Simulation summary

| crystal | symmetry | case | method | result |
|---|---|---|---|---|
| BeCdO2 | I-42d, tetragonal | (101) surface plane, terminated by a half layer of O, with Cd beneath | r2SCAN | energy of filled surface states above the top of the valence band 0.24 eV; mean in-plane tensile surface stress 0.8 N/m |
| dolomite-type SrSn(BO3)2 | R-3 | (01-12) surface, ending in half a plane of O over B, O, half a plane of O and SrSn | r2SCAN | energy of filled surface states above the top of the valence band 0.30 eV; energy of the lowest unoccupied surface state below the CBM 0.26 eV; mean in-plane tensile surface stress 0.5 N/m |